Calculated properties

According to HISS, C on O's site near the interface of amorphous Al2O3 on bixbyite In2O3(001) (0.4 Å into the amorphous Al2O3 from interface 1) (remark: one site in one model; one charge is only metastable; includes a wider rearrangement of the stack; the same calculation in HSE06 missed its lab check) has an ε(+4/+3) − E_VBM of bixbyite In₂O₃ of 3.86 eV and an ε(+1/0) − E_VBM of bixbyite In₂O₃ of 3.89 eV.